Calculated properties

LiI(111) on a MnTe(0001) substrate, fit 2 / r2SCAN+rVV10 / work of separation W_sep 0.955 J m-2 / shortest interatomic distance across the interface 2.92 Å / interface dipole potential -0.185 eV
MgF2(110) (rutile structure)–Pb(111) interface / r2SCAN+rVV10 (remark: this method failed a lab check: a work of adhesion's change between two substrates) / work of separation W_sep 0.330 J m-2 / work of adhesion Wad (at most 2γ_metal) 0.332 J m-2 / angle of contact 107 deg